Calculated properties

With r2SCAN, we obtain for Ti8Pt9Ge8 [F-43m] (no spin) a formation energy of -0.86 eV/atom. With r²SCAN+rVV10, we obtain for TbInZrS5 [C2/m, #12] a formation energy of -1.64 eV/atom. With r2SCAN, we obtain for Ta4Si3 [P4/mbm, #127] a formation energy of -0.51 eV/atom. With r²SCAN+rVV10, we obtain for Sc2ZrTe5 [C2/m, #12] (non-spin-polarized) a formation energy of -1.27 eV/atom. With r²SCAN+rVV10, we obtain for RuWO4N [C2/m] a formation energy of -1.52 eV/atom. With r²SCAN+U+rVV10, we obtain for Ta2VO7 [C2, #5] a formation energy of -2.90 eV/atom. With r²SCAN+U+rVV10, we obtain for FeSiO3 [Pbca, #61] a formation energy of -2.47 eV/atom. Experiment gives it a formation enthalpy of -1195 kJ/mol (ferrosilite, 298 K). With r²SCAN+U, we obtain for CaAg2VO4 [P-1, #2] a formation energy of -2.03 eV/atom.